DFT results

With r2SCAN+D3(BJ), we obtain for ZrSnSe4 (C2/m) a lattice constant a of 13.89 Å, a lattice constant b of 3.795 Å, a lattice constant c of 6.689 Å, a density of 5.575 g/cm³, a mean distance to the nearest neighbour of 2.691 Å and a β of the conventional cell of 117.3 °.
With GFN1-xTB (tight binding), we obtain for Nb1 S8 Ta1 W2 (Pmm2, No. 25) (ε_biax = +4.5% in the (010) plane) a density of states within about 0.4 eV of the Fermi level of 0.590 states/eV per atom, an energy relative to the unstrained cell of 39.36 meV/atom and a mean in-plane stress, positive in tension of 7.302 GPa.
Calculations on Si4 Ti1 Zr1 (F222, No. 22) (ε_biax = +1.6% in the (001) plane) with PBE yield a volume of 15.9 Å³/atom.
With PBEsol, we obtain for TaSiC2 (P3m1) a lattice constant a of 3.214 Å, a lattice constant c of 10.88 Å, a density of 7.950 g/cm³, a mean distance to the nearest neighbour of 1.960 Å, a shortest distance from C to its first shell of neighbours of 1.878 Å and a longest distance from C to its first shell of neighbours of 2.150 Å.